{"compound": "2H-aluminium nitride", "system": "B_Al–Mg_Al, charge +1, Cs symmetry, local vibrational mode: the highest of 2, mainly a stretch of N-B", "method": "r²SCAN", "ν_harm [cm⁻¹]": 1050, "harmonic LVM frequency for ¹⁰B instead of ¹¹B at the defect B site [cm⁻¹]": 1083, "mode wavenumber in the harmonic approximation (one N 1.48 Å from the defect's B labelled as ¹⁵N rather than ¹⁴N) [cm⁻¹]": 1040}
{"compound": "otherwise H-saturated Si(110)", "system": "reaction C2H2(g) → C2H2* (addition to dangling bonds; one C atom bonds to each site) at two top atoms that face each other across a trough (bare Ge and bare Ge), 1.25 nm² surface cell", "method": "transition-state theory on rev-vdW-DF2//r2SCAN+rVV10", "remark": "r2SCAN+rVV10 missed its lab check on barriers; a lower path may exist", "log10 of the reaction rate per free site in s⁻¹ from the gas at 1 Torr and 400 °C": 4.4, "log10 of the reaction rate per free site in s⁻¹ from the gas at 1 Torr and 600 °C": 4.4, "log10 of the reaction rate per free site in s⁻¹ from the gas at 1 Torr and 800 °C": 4.4, "log10 of the reaction rate per free site in s⁻¹ from the gas at 1 Torr and 1000 °C": 4.5}
{"compound": "bare GaSb(110)", "system": "etch step XeF2(g) → 2 F (each on 1 Ga) + Xe (near the surface, with no covalent bond to it) (XeF2 breaking its Xe-F bond), 1.58 nm² cell", "method": "r2SCAN+rVV10", "change in outward dipole moment per cell from the initial surface to the adsorbed products [e Å]": -0.32}
{"compound": "4H-carborundum", "space_group": "P6₃mc", "system": "defect pair of a substitutional fluorine impurity at the carbon site and a substitutional vanadium impurity at the silicon site, 4H polytype, charge +1, spin 3/2, on the hexagonal site of C and the quasi-cubic site of Si, about C1 symmetry, nucleus: Si with 3 C at 1.85 to 1.87 Å, 3.16 Å from the atom with the most spin", "method": "DD-PBE0 on HSE06 geometries", "remark": "this charge is never the stable one; a state with opposed spins is lower; the ground state is unsure; the isotropic part lacks core polarization", "²⁹Si isotropic hyperfine coupling constant [MHz]": -78.4, "axial spin-dipolar term b of the ²⁹Si A-tensor (A∥ = a_iso + 2b) [MHz]": -18.5}